Computed values

Sn(NMe2)4 adsorbed on amorphous InGaZnO4 with 6.9 OH per nm², coverage 0.86 per nm², intact by r2SCAN+rVV10 (remark: one small patch, and a learned potential made the glass; the surface is metastable, as it has a lower form; at best metastable, as a reacted form is lower in r2SCAN+rVV10) -> minimum N-Ga distance between adsorbate N and surface Ga 2.05 Å, minimum Sn-O distance between adsorbate Sn and surface O 2.16 Å, shortest H-bond distance r(H···N), surface O-H donor 1.68 Å, largest adsorption-induced change in Sn-N bond length 0.129 Å, largest adsorption-induced change in C-N bond length 0.032 Å, largest adsorption-induced change in C-H bond length -0.015 Å
amorphous 2:1:2 indium-gallium-zinc oxide, O atom (bonded to 2 Ga and 2 Zn; 3.01 Å from the defect) at interstitial H (charge +1; as a hydroxyl; nearest metals In at 2.5 Å, Ga at 2.7 Å, In at 2.7 Å, In at 2.9 Å and Ga at 2.9 Å) by HSE06 on r2SCAN geometries (remark: such values missed their lab check; a learned potential made the glass) -> C_Q(¹⁷O) 3.96 MHz
conversion of adsorbed CH₃CH(CH₃)O and adsorbed N₂H₄ into adsorbed CH₃CH(CH₃)OH and adsorbed NH₂NH on N/Ti-terminated TiN(100) by harmonic transition-state theory on optB88-vdW//rev-vdW-DF2 (remark: the same calculation in rev-vdW-DF2 missed its lab check on barriers; a lower minimum lies just before the saddle) -> common logarithm of the rate constant of the forward reaction in s⁻¹ per site, at 200 °C and unit coverages 7.1, common logarithm of the rate constant of the forward reaction in s⁻¹ per site, at 300 °C and unit coverages 8.3, common logarithm of the rate constant of the forward reaction in s⁻¹ per site, at 400 °C and unit coverages 9.1
yttrium cobalt silicide (YCoSi₂) (Cmcm), at the r2SCAN equilibrium geometry, lattice constants ordered c < a < b by r2SCAN + Boltzmann transport with a constant relaxation time (remark: this method missed its lab check on Hall coefficients for a constant mean free path; so anisotropic that a polycrystal's value can lie far from the mean) -> 295 K ordinary Hall coeff. (low field, B along a, − for electrons, + for holes) 2.43 ×10⁻¹⁰ m³/C, normal Hall coefficient at 295 K (low field along b, negative for n-type conduction) 0.629 ×10⁻¹⁰ m³/C, low-field ordinary Hall coeff. (295 K, B ∥ c, n-type negative) 1.41 ×10⁻¹⁰ m³/C, direction-averaged initial slope dρ_H/dB of the ordinary Hall resistivity at 295 K (negative if electron-like) 1.49 ×10⁻¹⁰ m³/C
a-Al₂O₃ with OH coverage of 7.2 nm⁻², surface Al atom (bonded to 5 O, and to S of the adsorbate; 2.0 Å below the adsorbate-free surface's top heavy atom) beside intact adsorbed EtSH, θ = 0.90 nm⁻² by HSE06 ΔSCF on r2SCAN+rVV10 geometries (remark: its lab check passed, but had no case like this; one small patch, and a learned potential made the glass; the surface is metastable, as it has a lower form; its calibration, in a metal, may not carry over) -> BE(Al 2p3/2) relative to E_vac of the surface prior to adsorption (single-line experimental calibration) 79.81 eV
Si3N4 on the polar faces of GaN, N atom (bonded to 2 Si at 1.64 to 1.66 Å with an angle of 117°; 2.7 Å from the defect's centre; 3.5 Å into the amorphous Si3N4 from the interface at the Ga face (0001) of GaN) at an N vacancy (charge +1; 5.1 Å into the amorphous Si3N4 from the interface at the Ga face (0001) of GaN) in a stack by PBEsol ΔSCF on HSE06 geometries (remark: atoms' shifts narrowly missed their lab check; one small model of the interface; includes a wider rearrangement of the stack; atoms move off their sites; includes this model's interface dipole) -> shift in the nitrogen 1s core-electron binding energy from its mean inside the pristine GaN -1.40 eV, ΔE_init(N 1s) relative to the mean binding energy inside defect-free GaN -1.96 eV, contribution of final-state effects to the nitrogen 1s XPS peak shift from the mean position inside the GaN without the defect 0.56 eV
layered hexagonal (held flat) Al0.75Sc0.25N with Ca on 2.08% of the cation sites and Hf on 2.08% of the cation sites, stress-free, one quasi-random Al34Sc12HfCaN48 cell by r2SCAN meta-GGA (remark: not checked against measurements) -> energy relative to the wurtzite-type (B4) structure 122.5 meV per formula unit
bare Mo(110) slab, MoO2Cl2 adsorbed on a full inhibitor layer of acetylacetone (enol) (bound by Hacac → C5H7O2* + ½ H2; 3.3 per nm²), less one molecule per cell,, cell footprint 1.54 nm², gas pressure set to 10 Pa by transition-state theory on optB88-vdW//r2SCAN+rVV10 (remark: not checked against measurements; its electronic state is in doubt; with estimated vibrations) -> log10 of the equilibrium fractional coverage of the molecular (non-dissociated) precursor state at 400 °C, ignoring its reactions 0.0
β-Si3N4(0001) with 6.0 NH2 and 6.0 NH per nm², reaction N-SiH(NMe2)2* + NH3 → N-SiH(NH2)(NMe2)* + HNMe2 (co-reactant's ligand exchange; following N-H* + SiH(NMe2)3 → N-SiH(NMe2)2* + HNMe2; the grafted Si is bonded to one NH of the surface), 1.50 nm² cell by RPBE//r2SCAN+rVV10 (remark: not checked against measurements) -> ΔE_ads before reaction (negative if bound) -0.01 eV, E_rxn (separated products vs. separated reactants) -0.21 eV, reaction energy from separated reactants to separated products, best site found -0.32 eV, pre-desorption reaction energy, from separated reactants to adsorbed products -0.01 eV, energy of desorption of the gaseous product -0.20 eV
a-InGaZnO (In:Ga:Zn = 4:1:1) with one O atom replaced by N, O site with Zn–O = 2.02 Å and In–O = 2.16, 2.16, 2.39 Å before defect formation by HSE06 (relaxed in HSE06) (remark: a learned potential made the glass; not checked against measurements, and a related check on crystals missed; one site in one model) -> effective electron correlation energy (U) 0.16 eV
an isolated pair of neutral Al and Ba atoms, lowest electronic state found, head-on collision, by centre-of-mass energy by scalar-relativistic r2SCAN (remark: not checked against measurements) -> internuclear separation at closest approach for E = 1000 eV 0.553 Å, internuclear separation at closest approach for E = 3000 eV 0.3713 Å
diamond cubic Si (Fd-3m), Ga migration by the vacancy mechanism, path: the lowest for long-range travel, on Si's site, paired with a vacancy of Si, charge -1 by DD-r2SCAN -> migration energy ΔEm 1.29 eV
amorphous SiO2 with 4.1 Si-CH3 per nm², etch step (*O)2Si(CH3)2 + HCl(g) → (*O)2SiCl(CH3) + CH4(g) (HCl replacing CH3), at the Si that starts bonded to O at 1.64, O at 1.65, C at 1.84 and C at 1.85 Å, whose 1.84 Å bond breaks, 1.45 nm² cell by HSE06-D3(BJ)//r2SCAN+rVV10 with a CCSD(T) cluster correction (remark: r2SCAN+rVV10 missed its lab check on barriers; may include the release of crowding strain; one patch of a glass that a learned potential made; one site of one small amorphous model) -> forward barrier from the adsorbed state 2.06 eV, ΔETS vs. isolated reactants 1.78 eV, activation energy of the reverse reaction starting from the adsorbed products 3.29 eV
SiMe3F adsorbed on Ru(0001), with a quarter layer of O in hcp hollows (2×2), adsorbed as the whole molecule, 0.99 per square nanometre by r2SCAN+rVV10 -> q_ads (Bader, net) 0.01 e, adsorption-induced work function change -1.04 eV
the reaction Ir(EtCp)(cod)* → Ir(EtCp)* + cod* on Ir(111) precovered with 7.4 O per nm², 1.61 nm² cell, cod: 1,5-cyclooctadiene by r2SCAN+rVV10//rev-vdW-DF2 (remark: the same calculation in rev-vdW-DF2 missed its lab check on clean surfaces' barriers; DFT didn't follow the whole path) -> apparent activation energy relative to the gas-phase reactant 0.28 eV
single Cr adatom on a free-standing pristine GaSe monolayer by r2SCAN+rVV10 (remark: not checked against measurements) -> permeation barrier across the sheet, referenced to the lowest-energy site 1.04 eV